{"formula": "Lu₂InGaO₆", "sg": "P6̄m2, #187", "xc": "RPBE", "calculated band gap Eg [eV]": 2.28}